{"formula": "triclinic mercury tantalum bromide Hg2TaBr6", "sg": "P-1", "xc": "r²SCAN+rVV10", "lowest optical phonon frequency at Γ [cm^-1]": 21, "maximum phonon frequency ω_max at Γ (with NAC) [cm^-1]": 247}
{"formula": "triclinic Si(BO3)Cl", "sg": "P-1", "xc": "r²SCAN+rVV10", "lowest optical phonon frequency at Γ [cm^-1]": 35, "maximum phonon frequency ω_max at Γ (with NAC) [cm^-1]": 1460}
{"formula": "monoclinic Pb3(CO3)2F2", "sg": "C2", "xc": "r²SCAN+rVV10", "lowest optical phonon frequency at Γ [cm^-1]": 51, "maximum phonon frequency ω_max at Γ (with NAC) [cm^-1]": 1520}
{"formula": "tetragonal cesium copper chloride CsCuCl2", "sg": "I4/mcm", "xc": "r²SCAN+rVV10", "lowest optical phonon frequency at Γ [cm^-1]": 27, "frequency of the highest optical mode at q = 0 neglecting LO–TO splitting [cm^-1]": 403}
{"formula": "orthorhombic tungsten cobalt phosphide WCoP", "sg": "Pnma", "xc": "r2SCAN meta-GGA", "lowest optical phonon frequency at Γ [cm^-1]": 109, "frequency of the highest optical mode at q = 0 neglecting LO–TO splitting [cm^-1]": 451}
{"formula": "monoclinic CoAlSb2Se6", "sg": "P21/m", "xc": "r²SCAN+rVV10", "lowest optical phonon frequency at Γ [cm^-1]": 30, "maximum phonon frequency ω_max at Γ (with NAC) [cm^-1]": 344}
{"formula": "monoclinic bismuth gallium oxide BiGaO3", "sg": "Cm", "xc": "r²SCAN+rVV10", "lowest optical phonon frequency at Γ [cm^-1]": 81, "frequency of the highest optical mode at q = 0 neglecting LO–TO splitting [cm^-1]": 655}
{"formula": "triclinic thallium silver fluoride TlAgF6", "sg": "P-1", "xc": "r2SCAN meta-GGA", "lowest optical phonon frequency at Γ [cm^-1]": 76, "frequency of the highest optical mode at q = 0 neglecting LO–TO splitting [cm^-1]": 562}
{"formula": "Zr3Nb2GaAl3", "sg": "P63/mcm", "xc": "r2SCAN meta-GGA", "lowest optical phonon frequency at Γ [cm^-1]": -66, "frequency of the highest optical mode at q = 0 neglecting LO–TO splitting [cm^-1]": 331}
{"formula": "CsCl-type TlI", "sg": "Pm-3m", "xc": "r²SCAN+rVV10", "lowest optical phonon frequency at Γ [cm^-1]": 35, "maximum phonon frequency ω_max at Γ (with NAC) [cm^-1]": 88}
{"formula": "BiI3-type arsenous iodide", "xc": "r²SCAN+D4", "lowest optical phonon frequency at Γ [cm^-1]": 38, "maximum phonon frequency ω_max at Γ (with NAC) [cm^-1]": 216}
{"formula": "Cs2KFeF6", "sg": "Fm-3m", "xc": "r²SCAN+U", "lowest optical phonon frequency at Γ [cm^-1]": 65, "frequency of the highest optical mode at q = 0 neglecting LO–TO splitting [cm^-1]": 514}
{"formula": "wurtzite magnesium telluride", "xc": "HSE06 hybrid DFT", "lowest optical phonon frequency at Γ [cm^-1]": 42, "frequency of the highest optical mode at q = 0 neglecting LO–TO splitting [cm^-1]": 263}
{"formula": "trigonal AlSCl", "sg": "P3m1", "xc": "r²SCAN+rVV10", "lowest optical phonon frequency at Γ [cm^-1]": 79, "maximum phonon frequency ω_max at Γ (with NAC) [cm^-1]": 618}
{"formula": "tetragonal sodium nickel arsenide NaNiAs", "sg": "P4/nmm", "xc": "r2SCAN meta-GGA", "lowest optical phonon frequency at Γ [cm^-1]": 67, "frequency of the highest optical mode at q = 0 neglecting LO–TO splitting [cm^-1]": 236}